Calculated properties

r²SCAN gives AlTi3N2 [P63/mmc] (no spin) a formation energy of -1.51 eV/atom.